According to r2SCAN+rVV10, Pd on the Al site (next to 6 Al and 6 Co) in Co2Al5 (P63/mmc, #194) (1 out of 20) has a DOS near EF (about ±0.4 eV) of 0.357 states/eV per atom. According to DFT-r2SCAN, Pb on the Sb site in Zr6RhSb2 (P31m, #157) (1 out of 6) has a DOS near EF (about ±0.4 eV) of 0.800 states/eV per atom. According to r2SCAN+SOC, a neutral Ga vacancy defect (site 3 of 5) in InGa5N5Sb (P3m1, #156) (36-atom host supercell) has a DOS near EF (about ±0.4 eV) of 0.287 states/eV per atom. According to DFT-PBEsol, AgCu2SnSe4 (I-42m, #121) has a DOS near EF (about ±0.4 eV) of 0.486 states/eV per atom. At the PBEsol+SOC level, Th3P4-type Gd3S4 shows a DOS near EF (about ±0.4 eV) of 1.770 states/eV per atom, a maximum site-projected spin moment of 6.561 μ_B and a largest orbital moment magnitude on any atom of 0.301 μ_B. At the r2SCAN+SOC level, Al on the Ga site in Sc3GaO (P63/mmc, #194) (1 out of 6) shows a DOS near EF (about ±0.4 eV) of 0.772 states/eV per atom. According to optB86b-vdW, W substituting for Cr in CrMnRh6 (P4/mmm) (1 in 4) has a DOS near EF (about ±0.4 eV) of 0.976 states/eV per atom, an electron spin polarization in an energy window around EF of 30.43 %, a total spin magnetic moment of the cell of 13.77 μ_B and a maximum site-projected spin moment of 2.984 μ_B. According to r2SCAN+SOC, Sb on the Al site in CsCl-type RuAl (with 6.25% antimony) has a DOS near EF (about ±0.4 eV) of 0.683 states/eV per atom.